DFT results

## monoclinic HfO₂(-111) hydroxylated to 2.3 bridged and 2.3 terminal OH groups/nm², surface O atom (bonded to 2 Hf, and to Zn of the adsorbate; 0.6 Å below the adsorbate-free surface's top heavy atom) beside the adsorbed product of the step O-H* + O-ZnEt* → (O)2Zn* + C2H6 (earlier: ZnEt2 binds at O-H and loses Et as C2H6), θ = 0.76 nm⁻²
PBEsol ΔSCF on r²SCAN+rVV10 geometries results
remark: its lab check passed, but had no case like this; the product may have lower forms
core-level O 1s binding energy (from the vacuum level of the adsorbate-free surface, calibrated to one measured line): 535.82 eV
core-level O 1s binding-energy shift (relative to the substrate's own line): 0.47 eV